First-principles data

Ho3NSe3 [C2/c]; r2SCAN; splitting of the top two valence bands: 0.14 eV
Er7C2NI12 [P-1]; r²SCAN+rVV10; splitting of the top two valence bands: 0.00 eV
TlInS2 [R-3m]; r2SCAN; splitting of the top two valence bands: 0.94 eV
Cs2CdSnI6 [Fm-3m]; r²SCAN+rVV10; splitting of the top two valence bands: 0.83 eV
LiNbO3 [Amm2]; r2SCAN; splitting of the top two valence bands: 0.00 eV
AlP3O9 [Cc]; r2SCAN; splitting of the top two valence bands: 0.10 eV
Rb2CuRhBr6 [P-3m1]; r²SCAN+rVV10; splitting of the top two valence bands: 0.00 eV
BiAuOTe [P4/nmm]; r2SCAN; splitting of the top two valence bands: 0.03 eV
RbTlSrCl6 [P-31c]; r²SCAN+rVV10; splitting of the top two valence bands: 0.00 eV
Cs2CdGeS4 [Fddd]; r²SCAN+rVV10; splitting of the top two valence bands: 0.06 eV
Na3BaSr2Bi3 [Amm2]; r²SCAN+rVV10; splitting of the top two valence bands: 0.03 eV
RbLuTe2 [P63/mmc]; r²SCAN+rVV10; splitting of the top two valence bands: 0.00 eV
hilgardite-type Pb2B5O9I; r2SCAN; splitting of the top two valence bands: 0.00 eV
borcarite (Ca4Mg[B4O6(OH)6](CO3)2); r²SCAN+rVV10; splitting of the top two valence bands: 0.03 eV
Ta2OTe4Br10 [P-1]; r²SCAN+rVV10; splitting of the top two valence bands: 0.17 eV
Tl6O2Se [P31m]; r²SCAN+rVV10; splitting of the top two valence bands: 0.55 eV